Calculated properties

We ran r²SCAN on the (111) facet of cubic Al₃₁Sn (space group No. 221) and found that its surface energy per unit area is 0.85 J/m². When the (021) facet of monoclinic Cu₂ZnSnTe₂Se₂ (space group No. 5) is calculated with r²SCAN+rVV10, the surface energy per unit area is 0.51 J/m². We ran r²SCAN on the (001) facet of tetragonal TaNb₇ (space group No. 139) and found that its surface energy per unit area is 2.42 J/m². We ran r²SCAN on the (110) facet of tetragonal Tl₃HgBr₅ (space group No. 140) and found that its surface energy per unit area is 0.13 J/m². We ran r²SCAN on the (103) facet of tetragonal TlAgTe₂ (space group No. 129) and found that its surface energy per unit area is 0.23 J/m². We ran r²SCAN on the (100) facet of orthorhombic SrPt₅Si₂ (space group No. 71) and found that its surface energy per unit area is 1.36 J/m². When the (0001) facet of rhombohedral Lu₂Fe₃Al (space group No. 166) is calculated with r²SCAN, the surface energy per unit area is 1.79 J/m². We ran r²SCAN on the (311̄) facet of monoclinic Mo₅C₂ (space group No. 15) and found that its surface energy per unit area is 2.83 J/m². We ran r²SCAN+rVV10 on the (116) facet of tetragonal CdBe₄Te₅ (space group No. 119) (remark: perhaps lowered by a distortion) and found that its surface energy per unit area is 0.58 J/m². When the (0001) facet of hexagonal La₅Pb₃ (space group No. 193) is calculated with r²SCAN, the surface energy per unit area is 0.73 J/m². When the (111̄) facet of triclinic Sr₈Zr₇MoO₂₄ (space group No. 2) is calculated with r²SCAN, the surface energy per unit area is 1.32 J/m². We ran r²SCAN on the (110) facet of alpha-MnMoO₄ and found that its surface energy per unit area is 0.26 J/m². When the (101) surface of InAl2As3 (space group Cc) is calculated with r²SCAN, the surface energy per unit area is 0.76 J/m². We ran r²SCAN on the (100) facet of tetragonal PtCrSbO₆ (space group No. 102) and found that its surface energy per unit area is 1.60 J/m². When the (101) facet of monoclinic Sm₂C₂Te (space group No. 15) is calculated with r²SCAN, the surface energy per unit area is 0.60 J/m². We ran r²SCAN on the (100) facet of monoclinic LaNiGa (space group No. 14) (spin-restricted) and found that its surface energy per unit area is 0.97 J/m². When the (100) facet of monoclinic C₆O₂N₄F₆ (space group No. 14) is calculated with r²SCAN+rVV10, the surface energy per unit area is 0.08 J/m². We ran r²SCAN+rVV10 on the (01-15) surface of Na2ReBr6 (space group R-3) and found that its surface energy per unit area is 0.19 J/m². We ran r²SCAN on the (134̄) facet of triclinic Hg₈Zn₇BeS₁₆ (space group No. 1) and found that its surface energy per unit area is 0.28 J/m². We ran r²SCAN on the (001) facet of monoclinic Ca₃AuSn₃ (space group No. 12) and found that its surface energy per unit area is 0.67 J/m². We ran r²SCAN+rVV10 on the (100) facet of tetragonal CdGaAlTe₄ (space group No. 82) and found that its surface energy per unit area is 0.51 J/m². When the (101̄1) facet of rhombohedral K₄MgF₆ (space group No. 167) is calculated with r²SCAN+rVV10, the surface energy per unit area is 0.54 J/m². We ran r²SCAN on the (11-20) surface of Zr5Pb3B (space group P63/mcm) and found that its surface energy per unit area is 1.36 J/m². We ran r²SCAN on the (110) facet of tetragonal LiCuAl₂Te₄ (space group No. 82) and found that its surface energy per unit area is 0.39 J/m².